Calculated properties

We ran r2SCAN on Na2CdBrCl3 (Amm2) and found that its volume is 25.7 Å³ per atom.

When Ta3O7F (Cmmm) is calculated with SevenNet-l3i5+D3(BJ) (machine-learned potential), the volume is 12.3 Å³ per atom.